Simulation summary

DFT-PBEsol gives a (110) film of MgSc₃Ir₂ (roughly 9 angstroms thick, using the ordered phase's crystallographic axes) (remark: doubtful) an electronic DOS in a window of about ±0.2 eV centered on the Fermi energy of 0.842 states/eV per atom. EV93 predicts that a (001) slab of Rh₂AsSb in P2₁/c (d_slab = 14.4 Å) has an electronic DOS in a window of about ±0.2 eV centered on the Fermi energy of 0.647 states/eV per atom.